Simulation summary

crystal  space group  functional  result
K2MgNp2Se6  C2/m  r2SCAN+rVV10  average atomic basin volume of potassium from Bader analysis 22.3 Å3; average atomic basin volume of magnesium from Bader analysis 6.5 Å3; average atomic basin volume of neptunium from Bader analysis 20.2 Å3; average atomic basin volume of selenium from Bader analysis 39.1 Å3
Sc2VFe5B2 (scandium vanadium iron boride)  P4/mbm  r2SCAN  average atomic basin volume of scandium from Bader analysis 9.8 Å3; average atomic basin volume of vanadium from Bader analysis 11.3 Å3; average atomic basin volume of iron from Bader analysis 13.6 Å3; average atomic basin volume of boron from Bader analysis 10.0 Å3
La3Ir2Si4 (lanthanum iridium silicide)  C2/m  r2SCAN  average atomic basin volume of lanthanum from Bader analysis 22.1 Å3; average atomic basin volume of iridium from Bader analysis 24.9 Å3; average atomic basin volume of silicon from Bader analysis 18.8 Å3
intermetallic MnFe2  Cmcm  r2SCAN  average atomic basin volume of manganese from Bader analysis 12.5 Å3; average atomic basin volume of iron from Bader analysis 13.0 Å3
6H-B phase of NiBa3Sb2O9  -  r2SCAN+U  average atomic basin volume of barium from Bader analysis 21.9 Å3; average atomic basin volume of nickel from Bader analysis 8.7 Å3; average atomic basin volume of antimony from Bader analysis 8.8 Å3; average atomic basin volume of oxygen from Bader analysis 13.0 Å3
intermetallic Y2Mg3Ag  Pmm2  r2SCAN  average atomic basin volume of yttrium from Bader analysis 21.6 Å3; average atomic basin volume of magnesium from Bader analysis 17.8 Å3; average atomic basin volume of silver from Bader analysis 38.9 Å3
Rh2GeAs  P2_1/m  r2SCAN  average atomic basin volume of rhodium from Bader analysis 16.0 Å3; average atomic basin volume of germanium from Bader analysis 14.1 Å3; average atomic basin volume of arsenic from Bader analysis 15.4 Å3
Cu3ScS3 (copper scandium sulfide)  R-3  r2SCAN  average atomic basin volume of copper from Bader analysis 12.3 Å3; average atomic basin volume of scandium from Bader analysis 10.2 Å3; average atomic basin volume of sulfur from Bader analysis 22.2 Å3
intermetallic Y2Sn  Pnma  r2SCAN  average atomic basin volume of yttrium from Bader analysis 21.2 Å3; average atomic basin volume of tin from Bader analysis 42.5 Å3
CaGe2VO7  C2  r2SCAN+U  average atomic basin volume of calcium from Bader analysis 11.8 Å3; average atomic basin volume of germanium from Bader analysis 7.7 Å3; average atomic basin volume of vanadium from Bader analysis 7.1 Å3; average atomic basin volume of oxygen from Bader analysis 14.2 Å3
FrLaZnSe3 (francium lanthanum zinc selenide)  Cmcm  r2SCAN+rVV10  average atomic basin volume of francium from Bader analysis 43.3 Å3; average atomic basin volume of lanthanum from Bader analysis 21.6 Å3; average atomic basin volume of zinc from Bader analysis 15.1 Å3; average atomic basin volume of selenium from Bader analysis 39.1 Å3
ZnMnIn2O6  R3  r2SCAN+U  average atomic basin volume of zinc from Bader analysis 9.0 Å3; average atomic basin volume of manganese from Bader analysis 6.8 Å3; average atomic basin volume of indium from Bader analysis 11.8 Å3; average atomic basin volume of oxygen from Bader analysis 11.9 Å3
Tl3Y2PuSe6 (thallium yttrium plutonium selenide)  C2/m  r2SCAN+rVV10  average atomic basin volume of thallium from Bader analysis 30.7 Å3; average atomic basin volume of yttrium from Bader analysis 15.4 Å3; average atomic basin volume of plutonium from Bader analysis 21.5 Å3; average atomic basin volume of selenium from Bader analysis 33.9 Å3
Na3PbIn3Br8 (sodium lead indium bromide)  R-3m  r2SCAN+rVV10  average atomic basin volume of sodium from Bader analysis 9.7 Å3; average atomic basin volume of lead from Bader analysis 25.0 Å3; average atomic basin volume of indium from Bader analysis 31.5 Å3; average atomic basin volume of bromine from Bader analysis 40.7 Å3
intermetallic PrNi2Bi2  P4/nmm  r2SCAN  average atomic basin volume of praseodymium from Bader analysis 22.5 Å3; average atomic basin volume of nickel from Bader analysis 16.2 Å3; average atomic basin volume of bismuth from Bader analysis 26.9 Å3
Ti2N  P-3m1  r2SCAN  average atomic basin volume of titanium from Bader analysis 12.8 Å3; average atomic basin volume of nitrogen from Bader analysis 11.3 Å3